Computed values

Formula & Symmetry & Case & Theory & Remark & Result \\
\hline
CsCl-type MgAu & - & - & DFT (r2SCAN) & - & G-modulus 33 GPa; elastic modulus (E) 90 GPa \\
HfPt$_6$In intermetallic & Fm$\bar{3}$m, No. 225 & (111) surface & DFT (r2SCAN) & - & surface energy 1.8 J m-2 \\
VCoAl$_2$ intermetallic & P4/mmm, No. 123 & - & DFT (r2SCAN) & - & E$_{form}$ -0.4 eV per atom \\
Sr$_2$HI$_2$ & P$\bar{4}$m2, No. 115 & - & rev-vdW-DF2 & the magnetic order is undecided & maximum magnetic moment on an individual atom 0.06 μ_B; spontaneous magnetization 0.08 T \\
gallium aluminum oxide (Ga$_3$Al$_{10}$O$_{17}$) & R$\bar{3}$m, No. 166 & - & DFT (r2SCAN) & the magnetic order is undecided & net spin moment 0.0 Bohr magnetons per atom \\
Cr3BO6 & Pnma & - & r2SCAN+U & - & E$_{form}$ -2.4 eV per atom \\
strontium copper rhodium nitride (SrCu$_2$RhN$_3$) & Pm, No. 6 & - & DFT (r2SCAN) & - & mass per unit volume 5.15 g/cm³; energy relative to competing phases 159 meV/atom; cohesive energy (E$_{coh}$) 4.33 eV per atom; density of states at the Fermi level 0.25 per eV per atom \\
FeGa$_4$ intermetallic & I$\bar{4}$3d, No. 220 & - & DFT (r2SCAN) & - & E$_{form}$ 0.0 eV per atom \\
Mo$_2$AlC MAX phase & - & - & DFT (r2SCAN) & - & mass per unit volume 7.26 g/cm³; energy relative to competing phases 65 meV/atom; cohesive energy (E$_{coh}$) 5.79 eV per atom; density of states at the Fermi level 0.43 per eV per atom \\
thallium tin sulfide (Tl$_4$SnS$_4$) & P2/m, No. 10 & (011) surface & r2SCAN+rVV10 & - & surface energy 0.3 J m-2 \\
LiCuMgCrO4 & P2/m & - & r2SCAN+U & - & mass per unit volume 4.74 g/cm³; energy relative to competing phases 41 meV/atom \\
LiNi$_2$O(PO$_4$) & I4$_1$md, No. 109 & - & r2SCAN+U & - & E$_{form}$ -1.9 eV per atom \\